monoclinic ordered Mg0.25Zn0.75O [Cm], (010) surface, d_slab = 6.5 Å by PBE+D3 (remark: doubtful: it includes the strain energy of another functional's geometry) -> surface energy γ 1.36 J/m²
monoclinic palladium nickel germanide PdNiGe2 [P21/m], (010) surface, d_slab = 3.6 Å by MACE-MPA-0 (machine-learned potential) -> surface energy γ 0.89 J/m²
tetragonal Ag-Cu-Al compound Ag2CuAl [I-4m2], (100) surface, d_slab = 3.8 Å by GGA-PBEsol -> surface energy γ 1.27 J/m²
A-type Sc2O3, (11-20) surface, d_slab = 10.1 Å by r²SCAN -> surface energy γ 1.73 J/m²
cinnabar (HgS) [P3221], (10-10) surface, 11.9 Å film by PET-OMAD-S+D3(BJ) (machine-learned potential) -> surface energy γ 0.77 J/m²
C54 TiGe2 [Fddd], (100) surface, d_slab = 5.0 Å by rev-vdW-DF2 (remark: doubtful: it includes the strain energy of another functional's geometry) -> surface energy γ 1.65 J/m²
monoclinic Sr-Ca compound SrCa5 [C2/m], (100) surface, d_slab = 13.0 Å by GGA-PBE -> surface energy γ 0.44 J/m²
orthorhombic Al3P2As [Pmn21], (100) surface, d_slab = 9.9 Å by RPBE (remark: doubtful: it includes the strain energy of another functional's geometry) -> surface energy γ 0.72 J/m²
FeB [Cmcm], (001) surface, 7.4 Å film by GGA-PBE (remark: doubtful: it includes the strain energy of another functional's geometry) -> surface energy γ 3.01 J/m²
trigonal ordered CuGa0.5Al0.5O2 [P-3m1], (11-20) surface, d_slab = 7.4 Å by GGA-PBEsol (remark: doubtful: it includes the strain energy of another functional's geometry) -> surface energy γ 1.49 J/m²
SnGeO4 [P-421m], (100) surface, 4.6 Å film by GGA-PBEsol -> surface energy γ 0.88 J/m²
body-centered cubic Mo, (110) surface, d_slab = 6.6 Å by LDA (remark: doubtful: it includes the strain energy of another functional's geometry) -> surface energy γ 3.29 J/m²; vs expt.: Mo (Im-3m): mean surface energy = 1.96 J/m² (solid at melting point)
tetragonal hafnium zirconium nitride HfZr2N3 [I4/mmm], (001) surface, d_slab = 20.6 Å by WC (remark: doubtful: it includes the strain energy of another functional's geometry) -> surface energy γ 1.76 J/m²
AgCdIn [Fmmm], (110) surface, 7.0 Å film by AM05 (remark: doubtful: it includes the strain energy of another functional's geometry) -> surface energy γ 0.81 J/m²
rhombohedral Ru-Ni-Cu compound Ru2NiCu [R-3m], (11-20) surface, d_slab = 7.8 Å by PET-OMat-S (machine-learned potential) -> surface energy γ 2.26 J/m²
tetragonal lanthanum iron silicide LaFeSi [P4/nmm], (100) surface, d_slab = 10.1 Å by LDA (remark: doubtful: it includes the strain energy of another functional's geometry) -> surface energy γ 1.64 J/m²
orthorhombic platinum nickel germanide PtNiGe2 [Pmn21], (100) surface, d_slab = 5.4 Å by GGA-PBEsol -> surface energy γ 1.52 J/m²
hexagonal NiSb, (10-10) surface, d_slab = 6.8 Å by r²SCAN (remark: doubtful: it includes the strain energy of another functional's geometry) -> surface energy γ 0.96 J/m²
ilmenite LiNbO3, (0001) surface, d_slab = 4.7 Å by GGA-PBE (remark: doubtful: it includes the strain energy of another functional's geometry) -> surface energy γ 0.33 J/m²
CuAl2-type Ta2Ni, (101) surface, d_slab = 3.8 Å by LDA -> surface energy γ 3.02 J/m²
WC-type TaN, (11-20) surface, d_slab = 7.4 Å by PET-MAD-S 1.6 (machine-learned potential) -> surface energy γ 3.33 J/m²
tetragonal Cr-Au compound CrAu4 [I4/m], (110) surface, d_slab = 9.3 Å by r²SCAN (remark: doubtful: it includes the strain energy of another functional's geometry) -> surface energy γ 1.18 J/m²
hexagonal VSi2, (0001) surface, d_slab = 10.5 Å by GGA-PBEsol -> surface energy γ 2.39 J/m²
cubic Sc-Pd-Zn-Al compound ScPdZnAl [F-43m], (110) surface, d_slab = 4.5 Å by LDA (remark: doubtful: it includes the strain energy of another functional's geometry) -> surface energy γ 1.68 J/m²
rhombohedral HfSiC2 [R3m], (11-20) surface, d_slab = 9.9 Å by rev-vdW-DF2 (remark: doubtful: it includes the strain energy of another functional's geometry) -> surface energy γ 1.66 J/m²
H-phase Ti2AlC, (10-10) surface, d_slab = 10.6 Å by PET-MAD-S 1.6 (machine-learned potential) -> surface energy γ 2.81 J/m²
monoclinic SnZnSi2O6 [C2/c], (001) surface, d_slab = 10.2 Å by r²SCAN -> surface energy γ 0.64 J/m²
hcp Ag, (11-20) surface, d_slab = 8.8 Å by MS2 (remark: doubtful: it includes the strain energy of another functional's geometry) -> surface energy γ 1.13 J/m²; vs expt.: Ag (Fm-3m): mean surface energy = 1.14 J/m²
CoNiSi4 [R-3m], (11-20) surface, 7.5 Å film by AM05 (remark: doubtful: it includes the strain energy of another functional's geometry) -> surface energy γ 1.76 J/m²
monoclinic Ca-Ag-Zn compound CaAgZn [C2/m], (001) surface, d_slab = 15.9 Å by optB88-vdW (remark: doubtful: it includes the strain energy of another functional's geometry) -> surface energy γ 0.91 J/m²
Ni3Al2Sb2 [Cm], (010) surface, 5.9 Å film by r²SCAN (remark: doubtful: it includes the strain energy of another functional's geometry) -> surface energy γ 1.26 J/m²
monoclinic ordered In0.4Ga0.2Al0.4P [Cm], (010) surface, d_slab = 4.0 Å by r²SCAN (remark: doubtful: it includes the strain energy of another functional's geometry) -> surface energy γ 0.69 J/m²